DFT results

Within DFT-PBEsol, Ca2Cu3Ga (P63/mmc) is found to have an atomic volume of 17.2 Å3/atom.
A Si-on-P substitution (site 1 of 2) in P4 Sb1 Y5 (No. 166) (1 of 12 replaced) was studied in DFT (r2SCAN), where its density of states N(E) averaged over approximately E_F ± 0.4 eV equals 0.186 states/eV per atom.
Within TASK, the (100) surface of InGa4PAs4 (Imm2) (8.1 Å film) is found to have a computed energy gap of 1.69 eV.
The (010) surface plane of Ge3 Sn2 Te5 (No. 8) (film 4.3 angstroms in thickness) was studied in HISS, where its electron affinity equals 3.81 eV.
Within DFT (r2SCAN), the (101̄1) surface plane of Sn4 Ti6 Y1 (No. 166) (film 14.5 angstroms in thickness) is found to have a specific surface energy of 1.66 J/m2.
Within HISS, the (001) surface plane of Au1 K1 S3 (No. 15) (film 3.4 angstroms in thickness) (remark: doubtful: it includes the strain energy of another functional's geometry) is found to have a specific surface energy of 0.09 J/m2.
A neutral Cu interstitial defect in F6 Hg1 Na3 (No. 146) (supercell of 30 atoms) was studied in DFT-PBEsol, where its density of states N(E) averaged over approximately E_F ± 0.4 eV equals 0.152 states/eV per atom, its spin polarization near the Fermi level equals -17.14 %, its total magnetic moment per cell equals 2 μ_B and its highest spin moment of any atom equals 1.070 μ_B.
Within DFT-PBEsol, a neutral O interstitial defect in Ge1 Hf1 Ti1 (No. 129) (supercell of 24 atoms) is found to have a density of states N(E) averaged over approximately E_F ± 0.4 eV of 0.651 states/eV per atom.